According to PBE+U, Sr5NiV4O14 (P1, #1) has a calculated band gap on the k-point mesh, which may exceed the true gap (0 if below 0.1 eV) of 1.04 eV.

At the PBE+U level, Cr2V3O9 (Cc, #9) shows a total magnetic moment per atom of 0.64 μB/atom.